{"formula": "gas-phase reaction RhCl3 + NH3 → RhCl2(NH2) + HCl", "xc": "ωB97M(2)//PBE0-D3(BJ)", "remark": "not checked against measurements; a ground state's spin is unsure", "reaction enthalpy ΔH_r at T = 298 K [kJ/mol]": -0.8}
{"formula": "bare (110)-oriented tungsten surface", "case": "O atom (bonded to C, and to W of the surface; accepting an H bond from O) of intact adsorbed acetylacetone (enol), areal coverage of 0.88 per square nanometer", "xc": "r²SCAN ΔSCF on r²SCAN+rVV10 geometries", "remark": "its lab check passed, but had no case like this", "O 1s binding energy (referenced to the Fermi level, calibrated to one measured line) [eV]": 531.20}
{"formula": "Al/Ni-terminated NiAl(110) with adsorbed AlH2(CH2CHCH2)", "xc": "rev-vdW-DF2", "longest intra-adsorbate Al-H bond length [Å]": 1.85}
{"formula": "Cl-terminated (-111) surface of monoclinic HfO2 with 9.2 Cl atoms per nm²", "case": "reaction Hf(acac)* + Cl* + Hacac(g) → Hf(acac)2* + HCl(g) at a top Hf atom (originally bonded to 4 O and 3 Cl), periodic surface cell, 1.31 nm² in area", "xc": "r²SCAN+rVV10", "remark": "not checked against measurements; includes the strain of a crowded layer; may include a rearrangement of the surface", "ligand-uptake reaction energy [eV]": -0.37}
{"formula": "IGZO", "sg": "P2/m", "case": "Al-for-Ga substitution neighboring a N-for-O substitution, ordered cation distribution, stable (not metastable) configuration for each charge state", "xc": "r²SCAN", "remark": "the pair may not be bound; its two charges lie on unlike sites or axes; not checked against measurements", "(0/+2) CTL above the VBM [eV]": 0.05, "dε(+2/0)/dP, referenced to the VBM [meV/GPa]": -35, "d(E_C − E_T)/dp, +2/0 level [meV/GPa]": 54}
{"formula": "a-SiO2 (4.1 OH/nm²)", "case": "band of the antisymmetric deformation of SiH3 bonded to O (2 modes per cell) at the reacting site after the step O-H* + SiH3(NiPr2) → O-SiH3* + HNiPr2, computational cell 1.5 nm² in area", "xc": "GGA-PBEsol", "remark": "not checked against measurements; one small patch, and a learned potential made the glass; the product may have lower forms", "per-cell infrared absorption intensity for light polarized normal to the surface [km/mol]": 55}
{"formula": "dissociative electron ionisation of an isolated CrF5 molecule giving neutral CrF4, F⁺ and 2 outgoing electrons", "xc": "ωB97M-V//ωB97X-D3(BJ)", "remark": "not checked against measurements", "thermochemical threshold at 0 K [eV]": 18.41}
{"formula": "the reaction Ru(PF3)2* → Ru(PF3)* + PF3* on Al-terminated RuAl(100)", "xc": "harmonic transition-state theory on r²SCAN+rVV10//rev-vdW-DF2", "remark": "the same calculation in rev-vdW-DF2 missed its lab check on barriers", "log10(k_1/s⁻¹), forward step, T = 200 °C": -10.4, "log10(k_1/s⁻¹), forward step, T = 300 °C": -6.1, "log10(k_1/s⁻¹), forward step, T = 400 °C": -3.1}
{"formula": "H interstitial in amorphous In-Ga-O (In:Ga = 1:5)", "case": "charge +1 (hydroxyl), O–Ga bond lengths 1.90 and 2.06 Å, H to next O 1.95 Å", "xc": "r²SCAN", "remark": "a learned potential made the glass; this method's wavenumbers just missed their lab check", "harmonic O–H bond-stretching wavenumber [cm-1]": 3528, "O-H bond length [Å]": 0.977, "q_Bader(H) [e]": 0.63}
{"formula": "surface step SiH3OC(CH3)(CHC(CH3)(O))* → SiH2OC(CH3)(CHC(CH3)(O))* + H* on the Co/Si-terminated CoSi(100) surface", "xc": "optB88-vdW//rev-vdW-DF2", "remark": "not checked against measurements; a lower, chelated state may have been missed", "reaction energy at infinite separation of the adsorbed species [eV]": -0.29}
{"formula": "Ru self-diffusion along the (20-21)[1-210] symmetric tilt grain boundary in hcp Ru", "xc": "GGA-PBEsol", "remark": "the same calculation in r2SCAN missed its lab check", "Q ∥ [1-210] (incl. any defect formation) [eV]": 3.17, "Q ∥ [10-1-4] (incl. any defect formation) [eV]": 4.52}
{"formula": "indium and tantalum co-doped ZrO2, monoclinic P21/c polymorph, 6.25% and 6.25% of cation sites respectively", "case": "fully relaxed Zr28In2Ta2O64 supercell, one special quasi-random structure", "xc": "r²SCAN+rVV10", "remark": "not checked against measurements", "energy relative to the polar orthorhombic Pca2_1 phase [meV per formula unit]": -28.1}
{"formula": "C40 NbSi2", "sg": "P6422", "xc": "rev-vdW-DF2", "remark": "not checked against measurements", "formation free energy at 200 °C including harmonic vibrational contributions [eV/atom]": -0.506, "formation free energy at 300 °C including harmonic vibrational contributions [eV/atom]": -0.503, "formation free energy at 400 °C including harmonic vibrational contributions [eV/atom]": -0.500}
{"formula": "the gas-phase dissociation Al(tBu)Cl2 → AlCl2 + tBu", "xc": "B2GP-PLYP-D3(BJ)//ωB97X-D3(BJ)", "remark": "not checked against measurements", "ΔE_diss(0 K) [eV]": 2.98}
{"formula": "bare Pnma-NiSi(010) (b < a, c)", "case": "reaction Ru(tmm)(CO)3 → Ru(tmm)(CO)2* + CO* (Ru(tmm)(CO)3 = tricarbonyl(trimethylenemethane)ruthenium) at a full inhibitor layer of aniline (bound by aniline → C6H6N* + H*; 2.7 per nm²), 1.13 nm² of surface per supercell", "xc": "optB88-vdW//r²SCAN+rVV10", "remark": "not checked against measurements; from a constrained structure, not a true saddle; the slab has a lower form", "E_TS − E(separated reactants) [eV]": 0.53, "E_a from the adsorbed state [eV]": 1.50, "shift of the transition-state energy by the inhibitor, inhibited less uninhibited surface, each at its best site [eV]": 1.66}
{"formula": "2H-molybdenum disulfide", "case": "Cr in an interstitial position", "xc": "r²SCAN+rVV10", "Bader charge on Cr for defect charge state q = +2 [e]": 1.31, "Bader charge on Cr for defect charge state q = +1 [e]": 1.15}
{"formula": "Mo (110), bare", "case": "reaction [C8H17S]* + MoCl5 → Cl* + [C8H17S]MoCl4* at a full inhibitor layer of 1-octanethiol (bound by OctSH → C8H17S* + ½ H2; 5.9 per nm²), less one molecule per cell,, 1.54 nm² supercell, gas pressure 10 Pa", "xc": "transition-state theory on optB88-vdW//r²SCAN+rVV10", "remark": "not checked against measurements; each molecule is taken to wait as the bound ion; from a constrained structure, not a true saddle; the rate leaves out the wait in a deeper state, so may be far too fast; the reference layer relaxed to a lower form; the top may be a constrained point on the way into the layer; with estimated vibrations", "common logarithm of the rate coefficient for the reverse process (per second) at 400 °C": -11.0, "decadic logarithm of the reaction probability per incident molecule at 400 °C": -3.8}
{"formula": "dissociation of adsorbed HfCl3 into adsorbed HfCl2 and Cl on the Hf/N-terminated HfN(100) surface", "xc": "harmonic transition-state theory on rev-vdW-DF2", "remark": "this method missed its lab check on barriers; the program warned about an electronic state", "log10(k_1/s⁻¹), forward step, T = 200 °C": 8.5, "log10(k_1/s⁻¹), forward step, T = 300 °C": 9.2, "log10(k_1/s⁻¹), forward step, T = 400 °C": 9.7, "log10 of the site-normalized backward rate constant in s⁻¹ at unit coverages, 300 °C": 7.8}
{"formula": "gaseous H", "case": "name: hydrogen atom", "xc": "ωB97M-V//ωB97X-D3(BJ)", "remark": "not checked against measurements", "AEA [eV]": 0.76}
{"formula": "pair of neutral F and Ge atoms in vacuum", "case": "lowest-energy electronic solution found, head-on encounter, energy as E_CM", "xc": "scalar-relativistic PBE0", "remark": "not checked against measurements", "classical turning point at 1000 eV [Å]": 0.4135, "classical turning point at 3000 eV [Å]": 0.2694}
{"formula": "gas-phase reaction VCl3(NEt2) → VCl3 + NEt2", "xc": "a collision-limit estimate on ωB97M-V//PBE0-D3(BJ)", "remark": "not checked against measurements; unsure, as CCSD(T) disagrees", "upper bound on log10(k∞/s⁻¹) at 200 °C": -7.5, "upper bound on log10(k∞/s⁻¹) at 300 °C": -2.8, "upper bound on log10(k∞/s⁻¹) at 400 °C": 0.5}
{"formula": "silicon adatom on the silicon-terminated (110) face of Pt2Si (I4/mmm)", "case": "ideal surface with the energetically preferred termination", "xc": "GGA-PBEsol", "remark": "not checked against measurements", "effective energy of formation at 300 °C with respect to the bulk stoichiometric crystal [eV]": 1.64}
{"formula": "H-capped 4H-SiC(000-1)", "case": "neutral O atom on C's site, simulation box cross-sectional area: 0.98 nm2", "xc": "r²SCAN+rVV10", "remark": "a state is metallic, and so sensitive to the k-mesh", "mean length of the O atom's bonds to the host (in the top atomic layer, without that site's H) [Å]": 1.86}
{"formula": "gas-phase dissociation Rh(acac) → Rh + acac", "case": "acac: acetylacetonato", "xc": "ωB97M-V//ωB97X-D3(BJ)", "remark": "not checked against measurements; a ground state's spin is unsure; spin-contaminated; an atom's spin-orbit lowering may be too small", "ΔE_diss(0 K) [eV]": 3.46}